Calculated properties

With r²SCAN+rVV10, we obtain for a 3-atom Ru cluster on bare Si(100), with buckled dimers (p(2×2)) (lowest form found, including any reaction with the surface) (remark: this method missed its lab check; an atom lies within the surface; it reacts with the surface, and a lower structure may well be missing) a binding energy per atom relative to isolated adatoms (positive = bound) of 1.46 eV, an E/atom above the bulk metal of 0.25 eV and a per-atom atomization energy of the supported cluster, to free atoms and the bare surface of 6.42 eV. With r²SCAN+rVV10, we obtain for the clean TiN(100) surface with an adsorbed Ni_2 cluster (lowest form found, unreacted with the surface) (remark: this method missed its lab check) a binding energy per atom relative to isolated adatoms (positive = bound) of 0.57 eV, a ΔE for detaching one adatom to infinite separation on the surface of 1.15 eV, an E/atom above the bulk metal of 1.61 eV and a per-atom atomization energy of the supported cluster, to free atoms and the bare surface of 3.23 eV. Calculations on Mn_2/ML-MoS$_{2}$ (ML = monolayer) (lowest form found, unreacted with the surface) with HSE06+D3(BJ)//r²SCAN+rVV10 (remark: the same calculation in r2SCAN+rVV10 missed its lab check; rests on an intact structure that is metastable against reacting with the surface) yield a binding energy per atom relative to isolated adatoms (positive = bound) of 0.16 eV, a ΔE for detaching one adatom to infinite separation on the surface of 0.32 eV and a per-atom atomization energy of the supported cluster, to free atoms and the bare surface of 1.09 eV. With DFT-PBEsol, we obtain for 2 In atoms clustered on an α-cristobalite SiO$_{2}$(101) surface having 4.9 single surface hydroxyls (one OH per Si) per nm² (lowest form found, unreacted with the surface) (remark: the same calculation in r2SCAN+rVV10 missed its lab check) a binding energy per atom relative to isolated adatoms (positive = bound) of 0.40 eV, a ΔE for detaching one adatom to infinite separation on the surface of 0.80 eV and a per-atom atomization energy of the supported cluster, to free atoms and the bare surface of 1.00 eV.